InGaZnO$_{4}$ (amorphous, quench rate = 270 K/ps), hydroxyl's O at interstitial H (charge -1; with two electrons trapped on metals); LAK ΔSCF on r2SCAN geometries (remark: a learned potential made the glass; without the cell's charged background, about 0.2 eV higher per unit of positive charge; some sites may ionize in a larger cell; some sites aren't minima in HSE06; most sites include a lasting rearrangement of the glass; most sites are probably less stable than at charge +1); relative O 1s binding energy (O mean in the defect-free film set to zero), mean across the 3 sites with 1 In + 1 Ga coordination 1.83 eV; mean O 1s core-level binding-energy shift over the 4 sites bonded to 1 In, 1 Ga and 1 Zn (relative to the O mean in the defect-free film) 1.68 eV; relative O 1s binding energy (O mean in the defect-free film set to zero), mean across the 4 sites with 1 In + 2 Zn coordination 1.25 eV